First-principles data

r²SCAN+rVV10 gives the band of the torsion of OH bonded to Si (mixed with the bend of OH bonded to Al; the lower in wavenumber of 2 such; one mode per cell) at the reacting site after the step Al-O-H* + Hf(NMe2)4 → Al-O-Hf(NMe2)3* + HNMe2 (earlier: AlMe3 monomer binds at O-H and loses Me as CH4, then H2O replaces the grafted group's Me with OH, releasing CH4 (twice)) on α-cristobalite SiO2(101) with 4.9 single silanols per nm² (1.6 nm² cell) (remark: the product may have lower forms) a share of the named motion in the band of 58 %.